Calculated properties

## Rb3CoF6 (C2/m)
r2SCAN+U and HSE06 results
ion-clamped dielectric constant: 2.14
ε0 − ε∞: 4.84
refractive index (RI): 1.46
Δn: 0.008
reflectivity below the band gap: 0.035
electronic polarizability αe: 12.0 Å³ per formula unit

## trigonal EuIr2P2 (P3_221), at a temperature of 300 K
r2SCAN results
κph ∥ a: 4.3 W/(m K)
κph ∥ b: 4.3 W/(m K)
lattice thermal conductivity along the c axis: 7.9 W/(m K)

## orthorhombic MnFe(PO4)2 (Pmc2_1)
HSE06 results
ion-clamped dielectric constant: 3.59
refractive index (RI): 1.89
Δn: 0.104
reflectivity below the band gap: 0.096
electronic polarizability αe: 15.1 Å³ per formula unit

## orthorhombic BaCuAl2 (Cmcm)
r2SCAN results
temperature coefficient of resistance (TCR) at room temperature: 0.36 % per K
77 K resistivity: 4.5 μΩ·cm
8 nm wire resistivity at room temperature along the best of three axes: 36 μΩ·cm
current-weighted carrier mean free path ℓ (300 K): 7.2 nm
transport relaxation time τtr (Drude model, 300 K): 10 fs
electronic heat conductivity λe at room temperature by the Wiedemann–Franz–Lorenz law: 27 W/(m K)